Crystal & Case & Method & Remark & ¹⁷O QCC (C_Q) [MHz] & Asymmetry parameter η of the electric field gradient tensor \\
\hline
amorphous InGaZnO4 (cooled at 270 K/ps) & O atom (bonded to 1 In and 3 Zn; 3.21 Å from the defect) at an O vacancy holding one H (charge -1; as H on metal; the missing O was bonded to 2 In and 1 Ga; nearest metals Zn at 1.7 Å, In at 2.0 Å, In at 2.5 Å, Zn at 3.0 Å and Ga at 3.5 Å) & r²SCAN & such values missed their lab check; a learned potential made the glass; it may ionize in a larger cell; metals trap two of the electrons, and in HSE06 such forms are almost never as stable as charge +1; the sign means little, as η is near 1 & 2.25 & 0.94 \\